Benchmark for Sr4OBr6 (P63mc)

### Density
| source | value | notes |
|---|---|---|
| r²SCAN+rVV10 | 4.46 g/cm³ | calculated |
| experiment | 4.38 g/cm³ | hexagonal, directly measured density |
| experiment | 4.47 g/cm³ | hexagonal, X-ray density |